Crystal & Symmetry & Case & Method & Remark & Result \\
\hline
monoclinic HfO$_{2}$ & - & H at an interstitial site neighboring Sc at the Hf position, charge -1, spin 1/2, about C1 symmetry, nucleus: Sc with 7 O at 2.10 to 2.23 Å and 1 H at 2.38 Å, part of the defect, 4.14 Å from the atom with the most spin & HSE06 hybrid DFT & transition-metal guests' couplings missed their lab check; this charge is never the stable one & smallest-magnitude principal value of the ⁴⁵Sc hyperfine tensor -0.31 MHz; eigenvalue of the hyperfine matrix A(⁴⁵Sc) with the middle absolute value 0.78 MHz; eigenvalue of the hyperfine matrix A(⁴⁵Sc) with the largest absolute value -1.69 MHz; core contribution to the ⁴⁵Sc Fermi contact term -1.99 MHz \\
Ta_Ge-doped rutile-type GeO$_{2}$ (P42/mnm) at 4.17% Ge-site occupancy (1.5×10^21 cm^-3) & - & periodically repeated neutral dopants, lattice constants fixed at the undoped r2SCAN values, no SOC & r2SCAN meta-GGA & the same calculation in HSE06 missed its lab check; dopant states pin the Fermi level, so the carrier count is an estimate & E$_{F}$ relative to the VB edge 3.020 eV; shift of the absorption edge to higher energy 0.621 eV \\
AlN (aluminum nitride) & - & Zr at the Al position neighboring Mg at the Al position, most favourable atomic arrangement for each defect charge & HSE06 hybrid DFT & not checked against measurements & change in defect formation energy at -1.5% volumetric strain under hydrostatic deformation, charge state 0 251 meV; change in defect formation energy at +1.5% volumetric strain under hydrostatic deformation, charge state 0 -246 meV; formation enthalpy change of the defect in charge state 0 with -2% equibiaxial strain in the (001) plane 676 meV; formation enthalpy change of the defect in charge state 0 with +2% equibiaxial strain in the (001) plane -705 meV; E$_{form}$(ε = -1%) − E$_{form}$(ε = 0), uniaxial σ ∥ [100], q = 0, lowest-energy orientation 116 meV; E$_{form}$(ε = +1%) − E$_{form}$(ε = 0), uniaxial σ ∥ [100], q = 0, lowest-energy orientation -135 meV \\
WC (tungsten carbide) & P$\bar{6}$m2, no. 187 & S bound to the C vacancy, S with 6 W and 8 C neighbors & r2SCAN meta-GGA & - & S Bader charge -1.06 e; sulfur atomic volume V from Bader partitioning 12.4 Å3 \\
interstitial H in the near-interface region of the HfO$_{2}$/GaAs(110) system & - & 5.4 Å into the amorphous HfO2 from interface 1, the upper (110) face of GaAs against HfO2, bonded to 1 O at charge +1, bonded to 2 Hf at charge -1 & TASK & one site in one model; shallow levels aren't counted & stable charge state at the VBM of GaAs 1 e; stable defect charge state at E$_{F}$ = E$_{C}$ of GaAs -1 e \\
gas-phase dissociative ionization e⁻ + NbCl4(OiPr) → NbCl3(OiPr)⁺ + Cl + 2 e⁻ & - & - & ωB97M-V//ωB97X-D3(BJ) & not checked against measurements & thermochemical threshold at 0 K 10.03 eV \\
Rh-Al compound RhAl & Pm$\bar{3}$m, no. 221 & Zr solute, rich limits from the elemental reference phases or the onset of spontaneous vacancy formation, neglecting secondary compound phases & optB86b-vdW on r2SCAN geometries & the same calculation in r2SCAN missed its lab check & equilibrium E$_{a}$ for Al-vacancy-assisted diffusion from the ground-state site, Rh-rich 2.18 eV; equilibrium activation energy Q for diffusion via Al vacancies in the Al-rich limit, measured from its lowest-energy site 3.91 eV \\
a single In adatom on Si(100)-(2×1), with one Cl on each dimer atom & - & - & HSE06+D3(BJ)//r2SCAN+rVV10 & the same calculation in r2SCAN+rVV10 missed its lab check on metal adatoms; may depend on the cell and k-mesh & adsorption energy referenced to the isolated gas-phase atom (negative if bound) -1.805 eV \\
F on O's site in amorphous In-Zn oxide (In:Zn = 1:2) & - & at an O site originally bonded to Zn at 1.96 Å, Zn at 2.03 Å, In at 2.06 Å, In at 2.46 Å & r2SCAN meta-GGA & a learned potential made the glass; not checked against measurements; one site in one model & Fermi level, counted upwards from the conduction band minimum, at which the ion takes two electrons and parts into a neutral O vacancy and a distant ion (charge +1) 0.80 eV \\
reaction AlH(CH3)2* → AlH(CH3)* + CH3* on Al-terminated γ-TiAl(110) precovered with 17.5 Al per nm² & - & 1.37 nm² surface supercell & RPBE//rev-vdW-DF2 & this method puts whole depositions too far uphill; an adsorbed state may be short-lived & reaction energy for separately adsorbed reactants and products 0.05 eV \\
bare hexagonal La2O3(0001) & - & C atom (bonded to 3 H and N; one of 8 alike) of intact adsorbed Hf(NMe2)4, coverage 0.83 per nm² & HSE06 ΔSCF on r2SCAN+rVV10 geometries & its lab check passed, but had no case like this; a little less sure, as it converged slowly & C 1s binding energy (referenced to the vacuum level of the adsorbate-free surface, calibrated to one measured line) 290.12 eV \\
Mo3Si & Pm-3n & Y migration by the vacancy mechanism, on Mo's site, paired with a vacancy of Mo & RPBE on r2SCAN geometries & not checked against measurements; activation energies built on it missed their lab check & migration energy along [010] 4.22 eV; upper bound on the migration barrier for three-dimensional diffusion 4.30 eV; maximum saddle-point energy of the dopant-moving jumps, with the lowest dopant–vacancy pair as zero 4.22 eV \\
amorphous indium zinc oxide with an atomic In:Zn ratio of 5:1 & - & O atom (bonded to 4 In at 2.09 to 2.22 Å), non-defective cell, melt-quench realization 3 & LAK on r2SCAN geometries & such values missed their lab check; a learned potential made the glass & ¹⁷O quadrupolar coupling constant C_Q -2.66 MHz \\
first activated complex formed when an aqueous HF$_{2}$⁻ ion breaks the gallium–nitrogen bond of the GaN model compound Ga(OH)F(H$_{2}$O)-NHGa(OH)$_{2}$(H$_{2}$O) & - & 3 further explicit waters, etchant at 1 mol/L, a path on which the metal first binds the new group; at this point: Ga-F forms & B3LYP-D4/C-PCM & - & Ga-N bond distance (bond to the leaving group) 1.965 Å; imag. freq. (abs. value) 58 cm⁻¹; gallium–fluorine separation along the forming bond 2.706 Å; ∠(forming bond, bond to LG) 74 deg \\
α-cristobalite SiO2(101) with 4.9 F per nm² & - & etch step (*O)3SiF + CF3(g) → (*O)2SiF(CF3) + *O• (CF3• breaking the Si-O back bond, from the Si side), 1.63 nm² cell & transition-state theory on HSE06-D3(BJ)//r2SCAN+rVV10 & this method missed its lab check on barriers; a lower path may exist; semilocal DFT tends to lower or remove radicals' barriers & decadic logarithm of the barrier-crossing frequency per vacant site in s⁻¹ from the gas at 1 Torr and 25 °C -42.6; decadic logarithm of the barrier-crossing frequency per vacant site in s⁻¹ from the gas at 1 Torr and 250 °C -23.5; decadic logarithm of the barrier-crossing frequency per vacant site in s⁻¹ from the gas at 1 Torr and 600 °C -13.1; log₁₀[k(25 °C)/s⁻¹] for reaction from the adsorbed complex -34.0 \\
amorphous In$_{2}$O$_{3}$ & - & O atom (bonded to 3 In; 3.07 Å from the defect) at an O vacancy (charge +2; the missing O was bonded to 3 In; nearest metals In at 2.3 Å, In at 2.4 Å, In at 3.3 Å, In at 3.4 Å and In at 4.0 Å) & r2SCAN meta-GGA & such values missed their lab check; a learned potential made the glass; includes a lasting rearrangement of the glass & ¹⁷O quadrupolar coupling constant C_Q 4.12 MHz; η (EFG) 0.21 \\
intermediate of the gas-phase ligand exchange Rh(EtCp)(CO)2 + AlH3 → RhH(CO)2 + AlH2(EtCp) & - & singlet spin state, old bonds retained alongside the new & ωB97X-D3(BJ) & - & S − ΣS(free reactants) at 298 K, 1 bar -149.8 J/(mol K); length of the additional Rh-Al bond between the two reactants 2.67 Å; Rh-Al Mayer bond order (extra bond between the reactants) 0.34; Hirshfeld group charge Q of the atoms originating from the first reactant 0.15 e \\
gas-phase metathesis of B(CH$_{3}$)$_{3}$ with SiH$_{3}$N(CH$_{3}$)$_{2}$ yielding B(CH$_{3}$)$_{2}$(N(CH$_{3}$)$_{2}$) and SiH$_{3}$CH$_{3}$ & - & - & transition-state theory with Eckart tunneling on ωB97M-V//ωB97X-D3(BJ) & not checked against measurements & log10 of the fraction of collisions leading to reaction at 100 °C (high-pressure limit) -19.9; log10 of the fraction of collisions leading to reaction at 200 °C (high-pressure limit) -17.3; log10 of the fraction of collisions leading to reaction at 300 °C (high-pressure limit) -15.5; log10 of the fraction of collisions leading to reaction at 400 °C (high-pressure limit) -14.2 \\
c-[CCCH$_{2}$CH$_{2}$CCH(O)CH$_{2}$CH$_{2}$]* + O* → c-[CCCH$_{2}$CH$_{2}$CH(O)CCH$_{2}$CH]* + OH* on Ir(100) & - & - & optB88-vdW//rev-vdW-DF2 & not checked against measurements & reaction energy for separately adsorbed reactants and products -0.22 eV \\
wurtzite Al$_{0.75}$Y$_{0.25}$N(0001) capacitor with Zr-terminated ZrB$_{2}$(0001) electrodes under short-circuit boundary conditions & - & 8 cation layers, chemically ordered alloy with zigzag chains of the minority cation, AlB$_{2}$-structured ZrB$_{2}$ strained to fit the film, sharp single-domain model, layers numbered in the direction of the polarization & r2SCAN+rVV10 & not checked against measurements; the electrode is strained by up to 5.6% & average Bader charge of the cations in cation plane 1 2.22 e; average Bader charge of the cations in cation plane 2 2.27 e; average Bader charge of the cations in cation plane 3 2.28 e; average Bader charge of the cations in cation plane 4 2.28 e; average Bader charge of the cations in cation plane 5 2.28 e; average Bader charge of the cations in cation plane 6 2.28 e \\
HfSiO$_{4}$ & I4$_{1}$/amd, no. 141 & P at the Si position neighboring La at the Hf position, most favourable atomic arrangement for each defect charge & HSE06 hybrid DFT & not checked against measurements & relaxation volume in charge state +1 with the Fermi level at the valence band maximum 14.9 Å3; ΔV$_{rel}$ (q = +1, E$_{F}$ = E$_{C}$) 18.8 Å3 \\
a-TeO$_{2}$ & - & reaction Te-O + HF → Te-F + H-O of one molecule with one Te-O bond, at a typical Te–O–Te linkage of 132°, breaking bond 2.13 Å, target Te bonded to 4 O, leaving O to 2 Te & r2SCAN+rVV10 & this method missed its lab check on reaction energies; a learned potential made the glass; other bonds change too; the molecule splits at another bond first; the attacked bond doesn't fully break & ΔE$_{r}$ with respect to the isolated gas molecule and the empty glass host (exothermic if < 0) -0.18 eV \\
H-passivated InP(001) with a 2×2 reconstruction & - & neutral O atom on P's site, a single H on every dimer, surface cell of 1.39 nm² & RPBE//r2SCAN+rVV10 & r2SCAN+rVV10 missed its lab check & E$_{seg}$ (atomic layer 9 → 3, negative = favorable) -0.51 eV; ΔE$_{seg}$, 9th → 5th atomic layer (< 0 if favourable) -0.08 eV; subsurface segregation energy from the ninth to the seventh atomic plane (negative if favourable) -0.08 eV \\
β-Si3N4(0001) with 6.0 NH2 and 6.0 NH per nm², after adsorbing 5.3 HCl per nm² & - & removal of one surface atom as SiCl4(g), 1.50 nm² cell & RPBE//r2SCAN+rVV10 & not checked against measurements; an upper bound & removal energy at the easiest site found, with any ligands taken from the surface 4.69 eV \\